formula  space group  system  method  distance between the Zr-N neighbours that the load stretches most (at 0% tensile strain) [Å]  distance between the Zr-N neighbours that the load stretches most (at 1% tensile strain) [Å]  distance between the Zr-N neighbours that the load stretches most (at 2.5% tensile strain) [Å]  distance between the Zr-N neighbours that the load stretches most (at 5% tensile strain) [Å]  distance between the Zr-N neighbours that the load stretches most (at 7.5% tensile strain) [Å]  distance between the Zr-N neighbours that the load stretches most (at 10% tensile strain) [Å]
ZrN  Fm-3m  stretched along [111] with all other stress components relaxed to a constant 4 GPa hydrostatic pressure, stress and strain in excess of their hydrostatic values  r²SCAN  2.282  2.285  2.290  2.300  2.311  2.324